First-principles data

When Y<sub>2</sub>Cu<sub>2</sub>O<sub>5</sub> (100) [C2/m] (17.2 Å thick) is calculated with DFT-PBEsol, the calculated band gap is 0.00 eV. We ran hybrid DFT (HSE06) on HNiOCl (010) [R3m] (6.5 Å thick) and found that its electron affinity is 3.53 eV.